Simulation summary

crystal  symmetry  system  method  remark  result
(100) IrSbS surface  No. 29  SbS termination above Ir  r2SCAN  -  change in distance of the outermost S atoms from the slab midplane on relaxation -0.14 angstrom; change in distance of the outermost Sb atoms from the slab midplane on relaxation 0.06 angstrom
FePS  P21/c  N on S's site  r2SCAN with HSE06 band edges  -  luminescence band width at 300 K for capture of a hole by the defect with charge -1 0.26 eV
tetragonal GeO2  -  F_O–Va_Ge pair  r2SCAN  F_O–v_Ge(+2) can rearrange into a lower defect; the host may rearrange around F_O–v_Ge(+2); a lower state of F_O–v_Ge(+2) may be missing; F_O–v_Ge(+1) can rearrange into a lower defect; the host may rearrange around F_O–v_Ge(+1); F_O–v_Ge can rearrange into a lower defect  (2+/+) charge transition level above the VBM -0.30 eV
CaTiSiO5  C2/c  Nb on Ti's site  r2SCAN with HSE06 band edges  further charges may be stable  no. of unpaired electrons for defect charge +1 0.00; no. of unpaired electrons for defect charge 0 1